Computed values

* MgCaAsCl (R$\bar{3}$m, #166), at p = 6 GPa: HSE06+D3 atomic volume 22 Å³ per atom